DFT results

B2GP-PLYP-D3(BJ)//ωB97X-D3(BJ) run on gas-phase dissociative electron attachment e⁻ + As(NEtMe)2(OH) → As(NEtMe)(OH) + NEtMe⁻ (remark: not checked against measurements) finished: reaction threshold energy from thermochemistry at 0 K = 1.99 eV